DFT results

With GGA-PBEsol, we obtain for Sr2HfAlO6 (Fm-3m) a bulk modulus B of 167 GPa.
Calculations on V2In (I4/mmm) with HSE06 yield a bulk modulus B of 150 GPa.
Calculations on Sr3La4O9 (strontium lanthanum oxide) (R32) with GGA-PBEsol yield a bulk modulus B of 100 GPa.
Calculations on In4AlAsN2Sb2 (Cm) with PET-OMat-S (machine-learned potential) yield a bulk modulus B of 61 GPa.
With GGA-PBEsol, we obtain for Y2ScAg3O6 (yttrium scandium silver oxide) (C2/m) a bulk modulus B of 123 GPa.
With GGA-PBEsol, we obtain for RuRhP (ruthenium rhodium phosphide) (F-43m) a bulk modulus B of 262 GPa.
With GGA-PBEsol, we obtain for TiNiB4 (Cmmm) a bulk modulus B of 253 GPa.
Calculations on NbS (niobium sulfide) (P-6m2) with PET-OMAD-S (machine-learned potential) yield a bulk modulus B of 171 GPa.
Calculations on ScMnFe3Co intermetallic (R3m) with MACE-MPA-0 (machine-learned potential) yield a bulk modulus B of 125 GPa.
With GGA-PBEsol, we obtain for In2SeBr4 (I4/mmm) a bulk modulus B of 16 GPa.
With GGA-PBEsol, we obtain for La5ScIn2N2 (I4/mmm) a bulk modulus B of 76 GPa.
Calculations on NaLiTe (sodium lithium telluride) (F-43m) with SevenNet-0 (machine-learned potential) yield a bulk modulus B of 19 GPa.
With MACE-MPA-0 (machine-learned potential), we obtain for Ba2Cd2As2O (I4/mmm) a bulk modulus B of 46 GPa.
With PET-MAD-S 1.6 (machine-learned potential), we obtain for Mg5SeS2Te2 (Imm2) a bulk modulus B of 45 GPa.
With GGA-PBEsol, we obtain for LaYAl2In2 intermetallic (P-3m1) a bulk modulus B of 69 GPa.
With r²SCAN, we obtain for Pd2AuAl intermetallic (P4/mmm) a bulk modulus B of 167 GPa.
Calculations on ScLa2Ga3 intermetallic (P4/mmm) with r²SCAN yield a bulk modulus B of 63 GPa.
With MACE-MPA-0 (machine-learned potential), we obtain for NbPt2 intermetallic (Fd-3m) a bulk modulus B of 214 GPa.
With GGA-PBEsol, we obtain for CaGe (Cmcm) a bulk modulus B of 51 GPa.
Calculations on Ag2HgBr2I2 (P1) with AM05 yield a bulk modulus B of 12 GPa.
With MACE-MPA-0 (machine-learned potential), we obtain for BaTaNbO6 (Cm) a bulk modulus B of 81 GPa.
Calculations on PtAu2Zn intermetallic (I-4m2) with GGA-PBEsol yield a bulk modulus B of 187 GPa.
Calculations on Cs2Al2As2S (C2/m) with GGA-PBEsol yield a bulk modulus B of 28 GPa.
Calculations on InAl3Bi4 intermetallic (Cm) with PET-OMAD-S (machine-learned potential) yield a bulk modulus B of 36 GPa.
With HSE06, we obtain for InAl4Sb2P3 (Cm) a bulk modulus B of 70 GPa.
Calculations on MgPt6Ag intermetallic (Fm-3m) with EAM (force field) yield a bulk modulus B of 240 GPa.
Calculations on LaLuCo2Si2 (lanthanum lutetium cobalt silicide) (Imma) with GGA-PBEsol yield a bulk modulus B of 66 GPa.
Calculations on BaSrPtZn intermetallic (R3m) with SevenNet-l3i5 (machine-learned potential) yield a bulk modulus B of 13 GPa.
Calculations on Ba2Zn2As2O (I4/mmm) with r²SCAN yield a bulk modulus B of 41 GPa.
Calculations on TaTiMo2P4 (tantalum titanium molybdenum phosphide) (Pmm2) with GGA-PBEsol yield a bulk modulus B of 207 GPa.
Calculations on CsRhS2 (R-3m) with PET-MAD-S 1.6 (machine-learned potential) yield a bulk modulus B of 70 GPa.
With SevenNet-0 (machine-learned potential), we obtain for SrHOBr (P63mc) a bulk modulus B of 32 GPa.